{"formula": "SiF* + H* -> HF* + Si* step on the Ru(0001) slab", "xc": "harmonic transition-state theory on optB88-vdW//rev-vdW-DF2", "remark": "the same calculation in rev-vdW-DF2 missed its lab check on barriers", "log10 of the forward rate constant in site⁻¹ s⁻¹ at 200 °C and unit coverages": -11.8, "log10 of the forward rate constant in site⁻¹ s⁻¹ at 300 °C and unit coverages": -7.3, "log10 of the forward rate constant in site⁻¹ s⁻¹ at 400 °C and unit coverages": -4.2, "300 °C reverse rate constant per site at unit coverages, log10(k/s⁻¹)": 9.5}
{"formula": "bare Ir(111)", "case": "ordered monolayer of the carboxylic acid C19H38O2 (R-COOH → RCOO* + ½ H2, R = octadecyl), 5.24 molecules per nm², 1 per cell", "xc": "rev-vdW-DF2", "remark": "this kind of calculation missed its lab check", "SAM thickness (uncoated surface's top atom to molecules' top atom, H atoms excluded) [angstrom]": 24.7}
{"formula": "α-Al2O3", "case": "Ge replacing Al (GeAl), charge 0, spin 1/2, about C3 symmetry, nucleus: O with 3 Al at 1.85 to 1.97 Å and 1 Ge at 2.12 Å, 2.12 Å from the atom with the most spin, mean of 3 alike", "xc": "HSE06", "remark": "this charge is never the stable one", "¹⁷O HFC principal value A_ii (lowest in magnitude) [MHz]": -43.9, "intermediate-magnitude principal value of the ¹⁷O hyperfine tensor [MHz]": -43.9, "¹⁷O principal hyperfine coupling constant (largest in magnitude) [MHz]": -74.2, "core correction A_1c to the ¹⁷O Fermi-contact hyperfine coupling [MHz]": 7.43}
{"formula": "RuAl", "sg": "Pm-3m", "case": "antiphase boundary on (112), with a shift of 1/2[11-1], after sliding sideways from the ideal structure", "xc": "PBEsol on r2SCAN geometries", "remark": "the same calculation in r2SCAN missed its lab check", "fault energy per unit area [mJ/m²]": 925}